HSE06 hybrid DFT gives RbCdBiBr2Cl4 in C2 a formation energy per atom of -1.30 eV/atom.